DFT results

Crystal	Case	Functional	Remark	Result
bare NiAl(110)	surface Al atom (bonded to 6 Ni and 2 Al, and to Cl of the adsorbate; 0.1 Å above the adsorbate-free surface's top heavy atom) beside intact adsorbed WOCl4, coverage 1.08 per nm²	PBEsol ΔSCF on r²SCAN+rVV10 geometries	its lab check passed, but had no case like this; partly dissociated, with a bond stretched by over 18%; its calibration, in a metal, may not carry over	Al 2p3/2 BE (vs. EF, one-point calibration to experiment) 72.82 eV
hydroxyl-terminated hexagonal La₂O₃(0001) with a surface OH density of 10.0 nm⁻²	Al atom (in C4H10AlO; bonded to O and C, and to 2 O of the surface) of the adsorbed product of the step O-H* + AlMe2(OiPr) → O-AlMe(OiPr)* + CH4, surface coverage 0.83 nm⁻²	HSE06 ΔSCF on r²SCAN+rVV10 geometries	its lab check passed, but had no case like this; one of several forms of this termination; the surface is metastable, as it has a lower form; its calibration, in a metal, may not carry over; the product may have lower forms; a little less sure, as it converged slowly	binding energy Eb of the aluminum 2p3/2 level with respect to the vacuum level of the surface without adsorbates (calibrated to one measured line) 76.75 eV
clean (111) surface of aluminum	surface Al atom (bonded to 8 Al, and to Pt of the adsorbate; level with the adsorbate-free surface's top heavy atom) beside reacted Pt(MeCp)Me3 (split into C3H9Pt (on Al) and C6H7 (on Al)), surface coverage 0.91 nm⁻²	RPBE ΔSCF on r²SCAN+rVV10 geometries	its lab check passed, but had no case like this; other products may be lower	Al 2p3/2 BE (vs. EF, one-point calibration to experiment) 72.84 eV; Al 2p3/2 relative binding energy (substrate line set to zero) 0.19 eV
Si(100)-(2×1) with every dimer capped by one OH and one H, the OH groups aligned on one side of the row	Al atom (bonded to 3 N, and to O of the surface) of intact adsorbed Al(NMe2)3, surface coverage 0.85 nm⁻²	HSE06 ΔSCF on r²SCAN+rVV10 geometries	its lab check passed, but had no case like this; the surface is metastable, as it has a lower form; its calibration, in a metal, may not carry over; at best metastable, as a reacted form is lower	binding energy Eb of the aluminum 2p3/2 level with respect to the vacuum level of the surface without adsorbates (calibrated to one measured line) 77.41 eV